formula  case  functional  remark  binding energy (positive if bound) relative to a free N atom (charge +2 before and after) [eV]  binding energy (positive if bound) relative to a free N atom (Fermi level at the VBM of amorphous InGaZnO4) [eV]  binding energy (positive if bound) relative to a free N atom (Fermi level at mid-gap of amorphous InGaZnO4) [eV]
an O vacancy with added N near the interface of amorphous Al2O3 on amorphous InGaZnO4  0.2 Å into the amorphous InGaZnO4 from interface 1  r²SCAN  one site in one model; a lower structure may be missing; includes a wider rearrangement of the stack; not checked against measurements  2.93  4.77  3.26